Computed values

crystal  symmetry  system  theory  remark  atomic volume [Å3/atom]
Mg₄BaGe₃  P4/mmm  -  PBEsol  -  23.0
NiCu3  P4/mmm  -  r2SCAN  -  11.1
HfGaInZnN₄  Pm  -  r2SCAN+SOC  -  13.5
SnNbHfC  P3̄m1  -  HISS  -  16.3
Pb2SnSTe2  P3m1  at 6 GPa  r2SCAN  -  28.0
VHfSc₂O  P4/mmm  -  AM05  not the ground state  16.2
Al₃Ru₂  P3̄m1  -  optB88-vdW  -  15.6
Al₂Ag₄TiHf  P6̄m2  -  BEEF-vdW  -  18.4